First-principles data

1. acid dissociation equilibrium C2H6O2 ⇌ H⁺ + C2H5O2⁻ in aqueous solution, ligand, in any protonation state: ethylene glycol: PBE0-D3(BJ)/SMD//B3LYP-D4 with 12 explicit outer waters (remark: the method's mean absolute error on like measurements is 1.6 log units) pKa at 25 °C 11.4
2. amorphous Si3N4 with 4.3 NH2 and 4.3 NH per nm², reaction Ru(tmm)(CO)3 → Ru(tmm)(CO)2* + CO (Ru(tmm)(CO)3 = tricarbonyl(trimethylenemethane)ruthenium) at a full inhibitor layer of HCOOH (bound by HCOOH + NH2* → CHO2* + NH3; 4.3 per nm²), 1.16 nm² cell: ωB97M-V//r2SCAN+rVV10 (remark: not checked against measurements; its edge-sharing tetrahedra may be unusually reactive; one patch of a glass that a learned potential made; the slab has a lower form) reaction energy (from the separated reactants to the adsorbed products) 0.25 eV, reaction energy (from the separated reactants to the separated products) 0.57 eV
3. gaseous WOCl2, name: dichlorooxotungsten: CCSD(T)//ωB97X-D3(BJ) (remark: not checked against measurements; a ground state's spin is unsure) vertical ionization energy 8.91 eV, adiabatic ionization energy 8.69 eV, vertical electron affinity 1.97 eV, adiabatic electron affinity 2.05 eV
4. NiSi (nickel silicide) in Pnma, fluorine replacing silicon: PBEsol + defect scattering theory (remark: not checked against measurements) residual resistivity in the dilute limit (averaged over directions) 28.0 μΩ cm per at.%
5. the reaction CH3NC(CH2)NCH3* → CH3NC(CH2)NCH2* + H* on Ru(10-11): rev-vdW-DF2 (remark: not checked against measurements) reaction energy (each species adsorbed separately) -0.21 eV
6. freestanding ZnO thin film with (10-10) orientation and 6 cation layers derived from the wurtzite structure (P63mc), 2 adsorbed HCl per face in a 2×1 cell (34 Å²): r2SCAN+rVV10 (remark: not checked against measurements; sensitive to the arrangement of H; the k-mesh can miss a band edge) ionisation energy (mean of both faces) 7.68 eV, electron affinity (mean of both faces) 6.11 eV, calculated band gap (counting any surface states) 1.58 eV
7. transition state for the gas-phase addition reaction MoO2Br2 + Si2H6 → MoO(SiH3O)(SiH3)Br2, singlet-state reaction: ωB97X-D3(BJ) magnitude of the imaginary frequency 388 cm-1, Mo-Si distance (additional bond between the two reactants) 2.86 Å, Mo-Si Mayer bond order (additional bond between the two reactants) 0.24, total Hirshfeld charge on the first reactant's atoms -0.05 e
8. α-GaN, copper replacing gallium, charge state -1, 1 unpaired electron, free-carrier scattering neglected, defect concentration 1 × 10²⁰ cm⁻³: r2SCAN + T-matrix and Boltzmann transport (remark: this method missed its lab check on dopants that give free carriers; leaves out scattering by the defect's spin or reorientation) mean phonon-defect scattering rate from the mass change alone (1 THz) 0.00036 ns⁻¹, mean phonon-defect scattering rate from the mass change alone (1.5 THz) 0.0019 ns⁻¹, mean phonon-defect scattering rate from the mass change alone (2 THz) 0.0062 ns⁻¹, mean phonon-defect scattering rate from the mass change alone (3 THz) 0.038 ns⁻¹, mean phonon-defect scattering rate from the mass change alone (4 THz) 0.21 ns⁻¹, mean phonon-defect scattering rate from the mass change alone (6 THz) 1.2 ns⁻¹